DFT results

Si(100)-(2×1), with one H on each dimer atom, band of the bend of CH bonded to two C and Si (mixed with the bend of CH bonded to two C; C-C stretch of CH bonded to two C; the 3rd highest in wavenumber of 3 such; one mode per cell) at the reacting site after the step Si-H* + CoCp2 → Si-C5H5* + CoH(C5H5), 1.2 nm² cell by DFT (PBEsol) (remark: not checked against measurements; the product may have lower forms; rough, from few k-points) => infrared intensity (per cell, summed over both in-plane directions) 100 km/mol
α-cristobalite SiO₂(101) surface with 4.9 single silanol groups per nm², band of the rock of CH3 bonded to Si (the highest in wavenumber of 3 such; 3 modes per cell) at the reacting site before the step O-SiMe3* + BCl3 → O-BCl2* + SiMe3Cl (earlier: SiMe3(NMe2) binds at O-H and loses NMe2 as HNMe2), 1.6 nm² supercell by DFT (PBEsol) (remark: not checked against measurements) => infrared intensity (per cell, field normal to the surface) 32 km/mol
a-Al₂O₃ (7.2 OH/nm²), band of the O-H stretch of hydrogen-bonded OH bonded to two Al (the lower in wavenumber of 2 such; one mode per cell), 1.1 nm² supercell by DFT (PBEsol) (remark: not checked against measurements; one small patch, and a learned potential made the glass) => infrared intensity (per cell, field normal to the surface) 68 km/mol
amorphous Si3N4 with 4.3 NH2 and 4.3 NH per nm², band of the N-H stretch of NH bonded to Hf and Si (one mode per cell) at the reacting site after the step N-H* + Hf(NMe2)4 → N-Hf(NMe2)3* + HNMe2, 1.2 nm² cell by DFT (PBEsol) (remark: not checked against measurements; one small patch, and a learned potential made the glass; the product may have lower forms; rough, from few k-points) => infrared intensity (per cell, summed over both in-plane directions) 1.4 km/mol
Ge(100)-(2×1) surface made up of H–Ge–Ge–SH dimers with all SH groups on one side of the row, band of the Ge-H stretch of GeH bonded to three Ge (one mode per cell) at the reacting site before the step S-H* + MoO2Cl2 → S-MoO2Cl* + HCl, 1.3 nm² supercell by r2SCAN+rVV10 (remark: not checked against measurements) => infrared intensity (per cell, field normal to the surface) 14 km/mol
bare ruthenium (0001) substrate, band of the Ta-N stretch of N bonded to two C and Ta (2 modes per cell) at the reacting site after the step Ta(NMe2)5 → Ta(NMe2)4* + NMe2*, 1.0 nm² supercell by rev-vdW-DF2 (remark: not checked against measurements; the product may have lower forms) => infrared intensity (per cell, field normal to the surface) 6.3 km/mol
a-InGaZnO₄ (6.9 OH/nm²), band of the twist of CH2 bonded to C and N (mixed with the wag of CH2 bonded to C and N; the higher in wavenumber of 2 such; one mode per cell) at the reacting site before the step O-H* + O-SiH2(NEt2)* → (O)2SiH2* + HNEt2 (earlier: SiH2(NEt2)2 binds at O-H and loses NEt2 as HNEt2), 1.2 nm² supercell by r2SCAN+rVV10 (remark: not checked against measurements; one small patch, and a learned potential made the glass) => infrared intensity (per cell, field normal to the surface) 0.1 km/mol